Computed values

2H-SiC in P63mc, started as wurtzite by PBE -> E − E(P3m1) 3.21 meV atom⁻¹
zinc-blende GeSn by r2SCAN+D3(BJ) (remark: doubtful: it includes the strain energy of another functional's geometry) -> E − E(P3m1) -65.86 meV atom⁻¹
sphalerite (SZn) by PBEsol -> E − E(P3m1) -0.93 meV atom⁻¹
zinc-blende GeSi by PET-OMat-S (machine-learned potential) -> E − E(P3m1) 1.10 meV atom⁻¹
Pb2STe in R-3m by SCAN -> E − E(P3m1) -50.53 meV atom⁻¹
3C-CGe by LDA (VWN) (remark: doubtful: it includes the strain energy of another functional's geometry) -> E − E(P3m1) -0.50 meV atom⁻¹
Cd2SeTe in P-4m2, #115 by r2SCAN -> E − E(P3m1) -5.97 meV atom⁻¹
Zn2SSe in P-4m2 by LDA (remark: doubtful: it includes the strain energy of another functional's geometry) -> E − E(P3m1) -6.44 meV atom⁻¹
CuPt-ordered InGaAs2 in R3m by SCAN (remark: doubtful: it includes the strain energy of another functional's geometry) -> E − E(P3m1) -14.34 meV atom⁻¹
CuPt-ordered InGaSb2 in R3m by r2SCAN+D3(BJ) -> E − E(P3m1) -11.46 meV atom⁻¹
FePd in R-3m, #166 by vdW-DF-C09 (remark: doubtful: it includes the strain energy of another functional's geometry) -> E − E(P3m1) -5.15 meV atom⁻¹
B2 TiCu in Pm-3m, started as P4/mmm by MACE-MPA-0 (machine-learned potential) -> E − E(P3m1) -134.9 meV atom⁻¹